compound  theory  remark  breaking Ni-C bond distance at the TS [Å]  transition-state imaginary-mode wavenumber with immobile slab atoms, sign dropped [cm^-1]  net Bader charge of the adsorbate at the transition state [e]  ΔE<sub>ZPE</sub>‡ for the forward reaction [eV]
the reaction Ni(CH2CHCH2)(Cp)* → Ni(CH2CHCH2)* + (Cp)* on Ni/Si-terminated NiSi(111)  rev-vdW-DF2  DFT didn't follow the whole path  2.12  106  -0.63  -0.05